Q: What does B3LYP-D4/C-PCM with no outer waters give for [Ga(C$_4$H$_4$O$_5$)(H$_2$O)$_3$]+ in water (octahedral, singlet, ligand bound by 1 alcohol OH and 2 carboxyl O, protonated at coordinated alcohol O; ligand, in any protonation state: L-malate)?
A: The highest normal-mode frequency (harmonic) is 3788 1/cm.

Q: What does B3LYP-D4/C-PCM with no outer waters give for the aqueous species Cd(NH$_2$OH)$_2$(H$_2$O)$_5$²⁺ (distorted pentagonal bipyramidal, singlet, ligand bound by 1 O on N and 1 amine N, protonated at O on N and amine N; ligand, in any protonation state: hydroxylamine)?
A: The highest normal-mode frequency (harmonic) is 3838 1/cm.

Task: estimate the B3LYP-D4/C-PCM with no outer waters result for aqueous [In(C5H7NO4)(H2O)3]⁺ (distorted octahedral, singlet, ligand bound by 1 amine N and 2 carboxyl O; ligand, in any protonation state: L-glutamate).
Answer: highest normal-mode frequency (harmonic) 3802 1/cm

Task: estimate the B3LYP-D4/C-PCM with no outer waters result for [Sr(C$_2$O$_4$)(H$_2$O)$_6$]⁰(aq) (square antiprismatic, singlet, ligand bound by 2 carboxyl O; ligand, in any protonation state: oxalate).
Answer: highest normal-mode frequency (harmonic) 3850 1/cm

Q: What does B3LYP-D4/C-PCM with no outer waters give for aqueous [Cu(C6H15NO3)(H2O)]⁺ (roughly tetrahedral, singlet, ligand bound by 2 alcohol OH and 1 amine N, protonated at alcohol O and coordinated alcohol O ×2; ligand, in any protonation state: triethanolamine)?
A: The highest normal-mode frequency (harmonic) is 3802 1/cm.

Q: What does B3LYP-D4/C-PCM with no outer waters give for aqueous-phase [SiF$_5$(H$_2$O)]− (octahedral structure, 2S + 1 = 1)?
A: The highest normal-mode frequency (harmonic) is 3804 1/cm.

Q: What does B3LYP-D4/C-PCM with no outer waters give for [Co(HO$_2$)(O$_2$)(H$_2$O)$_4$]⁰(aq) (octahedral, quintet, ligand bound by 2 O, protonated at O; ligand, in any protonation state: peroxide) (remark: a ligand is largely a radical, so the oxidation state is only formal)?
A: The highest normal-mode frequency (harmonic) is 3832 1/cm.

Task: estimate the B3LYP-D4/C-PCM with no outer waters result for aqueous [Co(C2H7NO)(OH)(H2O)3]⁺ (octahedral, quartet, ligand bound by 1 alcohol OH and 1 amine N, protonated at coordinated alcohol O; ligand, in any protonation state: ethanolamine).
Answer: highest normal-mode frequency (harmonic) 3834 1/cm

Q: What does B3LYP-D4/C-PCM with no outer waters give for [Fe(H$_2$P$_2$O$_7$)(H$_2$O)$_4$]+ in water (octahedral, sextet, ligand bound by 2 phosphoryl O, protonated at phosphoryl O ×2; ligand, in any protonation state: pyrophosphate)?
A: The highest normal-mode frequency (harmonic) is 3804 1/cm.

Q: What does B3LYP-D4/C-PCM with no outer waters give for C$_2$H$_2$N$_3$⁻(aq) (singlet; ligand, in any protonation state: 1,2,3-triazole)?
A: The highest normal-mode frequency (harmonic) is 3245 1/cm.

Task: estimate the B3LYP-D4/C-PCM with no outer waters result for aqueous [Cu(C6H5O7)(H2O)3]⁻ (octahedral, doublet, ligand bound by 1 alcohol OH and 2 carboxyl O, protonated at coordinated alcohol O; ligand, in any protonation state: citrate).
Answer: highest normal-mode frequency (harmonic) 3840 1/cm

Q: What does B3LYP-D4/C-PCM with no outer waters give for [Ni(C$_7$H$_5$N$_2$)(H$_2$O)$_5$]+ in water (octahedral, triplet, ligand bound by 1 ring N; ligand, in any protonation state: benzimidazole)?
A: The highest normal-mode frequency (harmonic) is 3826 1/cm.